Calculated properties

am-InGaZnO4, O atom (bonded to 1 In, 1 Ga and 2 Zn; 3.38 Å from the defect) at interstitial H (charge -1; as H on metal; nearest metals Zn at 1.6 Å, In at 1.9 Å, Zn at 2.6 Å, Ga at 3.0 Å and In at 3.3 Å) / r2SCAN (remark: not checked against measurements; a learned potential made the glass; usually not the lowest form at this charge; without the cell's charged background, about 0.2 eV higher per unit of positive charge; with the core hole its sign may differ) / initial-state O 1s core-level binding energy shift relative to the O average in the defect-free film 0.26 eV / O 1s binding energy shift in the initial-state approximation, relative to the same atom without the defect -0.10 eV
O(2×1)/Mo(110) with threefold-hollow adsorption at θ_O = 0.5, surface O atom (bonded to 3 Mo, and to Ga of the adsorbate; 0.1 Å above the adsorbate-free surface's top heavy atom) beside intact adsorbed GaEt3, adsorbed at an areal density of 0.89/nm² / r²SCAN+rVV10 (remark: at best metastable, as a reacted form is lower) / d(O–Mo) 2.08 Å / surface–adsorbate O–Ga bond length 2.16 Å
near-interface As vacancy at Al2O3 on cation-terminated In0.5Ga0.5As(001), 1.9 Å into the In0.5Ga0.5As from interface 2, the lower cation-terminated (001) face of In0.5Ga0.5As against Al2O3, at a site bonded to 2 Ga + 2 In, Fermi level at the VBM of In0.5Ga0.5As, against grey As / HISS (remark: one site in one model; includes a wider rearrangement of the stack; not checked against measurements) / formation energy for a defect charge of +1 1.58 eV / formation energy for a defect charge of 0 2.61 eV / formation energy for a defect charge of -1 3.57 eV / formation energy for a defect charge of -2 5.42 eV
baddeleyite-type hafnium dioxide, interstitial Mo, net magnetization 1 μB (q = -3), 0 μB (q = -4) / r2SCAN (remark: one charge is never the lowest (negative U); one charge would lose its carrier to a band; this method missed its lab check) / (4−/3−) defect level above the top of the valence band 4.82 eV / (4−/3−) defect level below the bottom of the conduction band -0.24 eV
(Al, Ta) co-doped rutile TiO2 with 1 Al and 1 Ta on Ti sites in 8 formula units, most stable configuration found, (101)-oriented film coherently strained on MoO2, P1 symmetry, axes of the ideal rutile cell, monodomain, 0 K, fixed strain / r²SCAN+rVV10 with PBEsol's Born charges and ε∞ (remark: this method missed its lab check; for one orientation of the dopants; the cell is polar, so this may be a frozen ferroelectric's response; undoped rutile TiO2 comes out much too soft) / through-thickness large-signal dielectric constant κ for a ±1 MV/cm field swing 98.8 / polarisation response to a 1 MV/cm field normal to the film, in the less polarisable sense 7.98 μC/cm² / stored energy density U (E = 1 MV/cm, out of plane, stiffer polarity) 3.64 J/cm³
an O vacancy with added N near the interface of amorphous HfO2 on amorphous InGaZn4O7, 0.6 Å into the amorphous InGaZn4O7 from interface 1 / HSE06 (remark: one site in one model; a nearby site is lower; a lower state of another sort isn't counted; includes a wider rearrangement of the stack; a lower structure may be missing; not checked against measurements) / binding energy with respect to atomic N (positive = exothermic binding) at EF = EC of amorphous InGaZn4O7 4.65 eV
wurtzite AlN doped with In (25% of all cation sites), with the dopants filling adjacent c-planes in sequence, no applied stress, Al36In12N48 supercell, polarity inversion in 48 f.u. via the lowest-energy unconstrained route found / r²SCAN+rVV10 (remark: not checked against measurements) / ferroelectric switching barrier 96.7 meV per formula unit
Li4RhH5 (I4/mmm), cell and coordinates from the r²SCAN meta-GGA / LAK + Boltzmann transport with a constant mean free path (remark: not checked against measurements) / transverse orbital magnetoresistance Δρ/ρ at Bλ = 100 T nm (averaged over three axes) 0.41 % / transverse orbital magnetoresistance Δρ/ρ at Bλ = 1000 T nm (averaged over three axes) 18 % / longitudinal Lorentz-force magnetoresistance Δρ/ρ0 (three-axis mean, B × mean free path = 100 T nm) 0.16 % / longitudinal Lorentz-force magnetoresistance Δρ/ρ0 (three-axis mean, B × mean free path = 1000 T nm) 4.8 %
gaseous AlMe(OSiH3), name: methyl(siloxo)aluminium / ωB97M-V without VV10//ωB97X-D3(BJ) (remark: not checked against measurements) / α_iso (static, electronic) 12.2 Å^3
gas-phase reaction PbOCl2⁻ → PbCl2⁻ + O / ωB97M-V//ωB97X-D3(BJ) (remark: not checked against measurements) / fragmentation energy at 0 K 3.11 eV
second intermediate in the aqueous cleavage of the Sn-O bond of Sn(OH)2F-OSn(OH)3 (a cluster model of SnO2) by HF with H3O⁺, 3 further explicit waters, etchant at 1 mol/L, its parts already together, a path on which the metal first binds the new group; at this point: with the bond whole and a new group other than water on the metal / B3LYP-D4/C-PCM / interatomic distance r(Sn-O) for the bond to the departing group 2.385 Å
amorphous Si3N4 with surface densities of 4.3 NH2 and 4.3 NH per nm², MoCl5 adsorbed on a full inhibitor layer of benzotriazole (bound by benzotriazole + NH2* → C6H4N3* + NH3; 3.4 per nm²), at a gas pressure of 10 Pa, in a 1.16 nm² simulation cell / transition-state theory on optB88-vdW//r²SCAN+rVV10 (remark: not checked against measurements; one patch of a glass that a learned potential made; the slab has a lower form; with estimated vibrations) / log₁₀ of the equilibrium fractional surface coverage of the undissociated molecule at 400 °C, reactions excluded -6.6
reaction TiCpCl* → TiCl* + (Cp)* on Si-terminated TiSi(210) (axes b < c < a) / harmonic transition-state theory on r²SCAN+rVV10//rev-vdW-DF2 (remark: the same calculation in rev-vdW-DF2 missed its lab check on barriers; DFT didn't follow the whole path) / log10 k_fwd (s⁻¹) at 200 °C -5.1 / log10 k_fwd (s⁻¹) at 300 °C -1.8 / log10 k_fwd (s⁻¹) at 400 °C 0.5 / log10 of the reverse rate constant in s⁻¹ at 300 °C, per site at unit coverages 10.5
zinc-blende SiGe, interstitial H, chemically ordered alloy, total spin moment of 1 μ_B in the 0 charge state and 0 μ_B in the -1 charge state / HISS (remark: one charge is never the lowest (negative U)) / ΔQ (0/-1) 2.42 amu^½ Å / largest shift in atomic position between the relaxed 0 and -1 charge states 0.24 Å
gas-phase dissociative electron attachment e⁻ + Ti(tBu)Cl3 → Ti(tBu)Cl2 + Cl⁻ / r²SCAN-D4//ωB97X-D3(BJ) (remark: not checked against measurements) / thermodynamic threshold (T = 0 K) 1.00 eV
layered hexagonal polymorph of Al0.67Sc0.33N (kept unbuckled) with zinc on 12.5% of the metal sites and 4.17% of the nitrogen sites vacant for charge balance, fully relaxed, single Al26Sc16Zn6N46 SQS / r2SCAN (remark: not checked against measurements) / cell length a 3.470 Å / c-axis lattice constant 4.300 Å
gaseous SiBr3I, name: tribromoiodosilane / r²SCAN-D4//ωB97X-D3(BJ) (remark: this method's mean absolute error is over its lab check's limit) / IP_vert 9.50 eV
gaseous SO2Br2, name: dibromodioxosulfur / binary-encounter-Bethe (BEB) theory on Hartree-Fock orbitals with an ωB97M-V threshold (remark: not checked against measurements) / Maxwellian electron-impact ionization rate coefficient at Te = 2 eV 1.5e-16 m³/s / Maxwellian electron-impact ionization rate coefficient at Te = 3 eV 1.6e-15 m³/s / Maxwellian electron-impact ionization rate coefficient at Te = 5 eV 1.2e-14 m³/s / Maxwellian electron-impact ionization rate coefficient at Te = 10 eV 7.2e-14 m³/s
fragmentation of adsorbed Ti(C2H4)I3 into TiI3 and C2H4 adspecies on Al-terminated Al3Ti(110) / optB88-vdW//rev-vdW-DF2 (remark: this method puts whole depositions too far uphill) / ΔEr (each adsorbed species calculated separately) 0.23 eV
RuO(OH) adsorbed on the Ru (10-11) facet / rev-vdW-DF2 / net Bader charge of the adsorbate -0.87 e / work function shift on adsorption at 1 adsorbate per 0.93 nm² -0.32 eV / largest harmonic frequency of the adsorbed species 3583 1/cm
Ni2Al3 (P-3m1), substitutional C impurity at the Al site, Al (1a) site / RPBE + defect scattering theory (remark: not checked against measurements) / direction-averaged residual resistivity per atomic percent in the dilute limit 10.9 μΩ cm per at.%
a-InGaZnO (In:Ga:Zn = 3:1:2), Ga atom (bonded to 5 O; 2.43 Å from the defect) at an O vacancy holding two H (charge +2; as one H on metal and a hydroxyl; the missing O was bonded to 2 In and 1 Ga; nearest metals In at 2.1 Å, In at 2.4 Å, Ga at 2.4 Å, Ga at 3.2 Å and Zn at 3.5 Å) / HSE06 on r²SCAN geometries (remark: such values missed their lab check; a learned potential made the glass) / ⁷¹Ga C_Q 20.0 MHz
gas-phase reaction Te(OEt)2 → Te(OH)(OEt) + C2H4 / PBE0-D3(BJ) (remark: not checked against measurements) / single-step barrier height in enthalpy at 298 K 237.5 kJ/mol / ΔS^‡ for one step at 298 K, 1 bar 19 J/(mol K)
a single Ti adatom on Ag(111) / RPBE (remark: the same calculation in r2SCAN+rVV10 missed its lab check on barriers) / minimum activation energy for surface diffusion by hopping 0.016 eV